{"compound": "NbMoAs₄", "space_group": "P2/m, No. 10", "system": "SL with (m, n) = (1, 1)", "method": "r²SCAN", "mean separation ⟨d⟩ between niobium and its 11 closest neighbors [angstrom]": 2.851, "mean separation ⟨d⟩ between molybdenum and its 11 closest neighbors [angstrom]": 2.818}